DFT results

Calculations on the Al vacancy complexed with a Ca-on-Al substitution (V_Al–Ca_Al) in alpha-alumina (charge -3, spin 1/2, about C1 symmetry, nucleus: O with 3 Al at 1.79 to 1.91 Å, 2.2 Å from the atom with the most spin) with HSE06 yield a p-orbital spin population in the atom's PAW sphere of 0.205 electrons. With HSE06, we obtain for a Mg-on-Si substitution complexed with a Ga-on-Si substitution (Mg_Si–Ga_Si) in alpha-quartz silica (charge 0, spin 1/2, about C1 symmetry, nucleus: O with 1 O at 1.33 Å and 1 Mg at 2.13 Å, part of the defect and with the most spin) a p-orbital spin population in the atom's PAW sphere of 0.550 electrons. Calculations on a Ta-on-Hf substitution complexed with a C-on-O substitution (Ta_Hf–C_O) in m-hafnium oxide (charge 0, spin 1/2, on the O site with 4 Hf at a mean 2.20 Å, about C1 symmetry, nucleus: O with 3 Hf at 2.14 to 2.24 Å and 1 Ta at 2.22 Å, 2.53 Å from the atom with the most spin) with HSE06 (remark: this charge is never the stable one) yield a p-orbital spin population in the atom's PAW sphere of 0.047 electrons. With HSE06, we obtain for a Hg-on-In substitution (Hg_In) in bixbyite indium oxide (Ia3̄, cubic) (charge 0, spin 1/2, on the In site with 6 O at a mean 2.19 Å, about C2 symmetry, nucleus: O with 1 Hg at 2.13 Å and 3 In at 2.19 to 2.23 Å, with the most spin, mean of 2 alike) a p-orbital spin population in the atom's PAW sphere of 0.189 electrons. With HSE06, we obtain for the O vacancy complexed with a La-on-Zr substitution (V_O–La_Zr) in ordered Hf₀.₅Zr₀.₅O₂ (Pc, monoclinic) (polar orthorhombic phase, Hf and Zr in alternate (001) planes, charge 0, spin 1/2, on the O site with 1 Hf and 2 Zr at a mean 2.11 Å, about C1 symmetry, nucleus: O with 2 Hf at 2.05 to 2.13 Å and 1 Zr at 2.17 Å, 2.13 Å from the atom with the most spin) a p-orbital spin population in the atom's PAW sphere of 0.005 electrons. Calculations on Ni on Sn's site in rutile SnO2 (P42/mnm) (charge +1, spin 1/2, about C2v symmetry, nucleus: O with 1 Ni at 1.93 Å and 2 Sn at 2.30 Å, with the most spin) with HSE06 yield a p-orbital spin population in the atom's PAW sphere of 0.734 electrons. With HSE06, we obtain for Al on Si's site next to B on Si's site in beta-Si3N4 (P63/m) (charge -1, spin 1/2, about Cs symmetry, nucleus: N with 1 B at 1.59 Å and 2 Si at 1.73 Å, 2.58 Å from the atom with the most spin, mean of 2 alike) a p-orbital spin population in the atom's PAW sphere of 0.021 electrons. With HSE06, we obtain for F on O's site next to Fe on Ga's site in β-Ga2O3 (C2/m) (charge +1, spin 5/2, on the O site with 3 Ga at a mean 1.91 Å and the Ga site with 6 O at a mean 2.00 Å, about C1 symmetry, nucleus: O with 3 Ga at 1.87 to 2.12 Å and 1 Fe at 1.98 Å, 1.98 Å from the atom with the most spin) a p-orbital spin population in the atom's PAW sphere of 0.103 electrons. With HSE06, we obtain for a vanadium-on-Al substitution in wurtzite aluminum nitride (charge +1, spin 1/2, about Cs symmetry, nucleus: N with 1 V at 1.91 Å and 3 Al at 1.92 to 1.93 Å, 1.91 Å from the atom with the most spin, mean of 3 alike) (remark: sensitive to the k-mesh) a p-orbital spin population in the atom's PAW sphere of -0.007 electrons. With HSE06, we obtain for a Mg-on-Ge substitution (Mg_Ge) in α-quartz germanium dioxide (charge +1, spin 3/2, about C2 symmetry, nucleus: O with 2 Ge at 1.73 to 1.75 Å, 2.68 Å from the atom with the most spin, mean of 2 alike) (remark: a lower, rearranged state exists; the ground state is unsure) a p-orbital spin population in the atom's PAW sphere of 0.043 electrons. Calculations on the H interstitial complexed with the H interstitial (Hᵢ–Hᵢ) in tetragonal ZrSiO₄ (zirconium silicate) (I4₁/amd, tetragonal) (charge -1, spin 1/2, about C1 symmetry, nucleus: O with 1 Si at 1.61 Å and 2 Zr at 2.18 to 2.27 Å, 2.27 Å from the atom with the most spin) with HSE06 (remark: this charge is never the stable one) yield a p-orbital spin population in the atom's PAW sphere of 0.002 electrons. With HSE06, we obtain for the Be interstitial complexed with a Mn-on-Ga substitution (Beᵢ–Mn_Ga) in wurtzite gallium nitride (P6₃mc, hexagonal) (charge +2, spin 2, about Cs symmetry, nucleus: Be with 3 N at 1.64 to 1.68 Å and 6 Ga at 2.24 to 2.61 Å, part of the defect, 3.84 Å from the atom with the most spin) a p-orbital spin population in the atom's PAW sphere of 0.005 electrons.